First-principles data

* YBO2Te (space group Cmc2_1): DFT (r2SCAN) field gradient Vzz (Te) 6.48 ×10²¹ V/m², field gradient's asymmetry (Te) 0.09
* Ba2OS (space group Pmn2_1): r2SCAN+rVV10 field gradient Vzz (O) 0.75 ×10²¹ V/m², field gradient's asymmetry (O) 0.02, quadrupole coupling size (O) 0.463 MHz, highest NQR line (O) 0.139 MHz, field gradient Vzz (S) 0.98 ×10²¹ V/m², field gradient's asymmetry (S) 0.92